First-principles data

crystal & symmetry & theory & theoretical E$_{gap}$ [eV] \\
\hline
ordered LaMg$_{0.5}$Zn$_{1.5}$Pt$_2$ & P$\bar{4}$m2 & DFT (r2SCAN) & 0.00 \\
β-quartz-type BeF$_2$ & - & hybrid DFT (HSE06) & 10.43 \\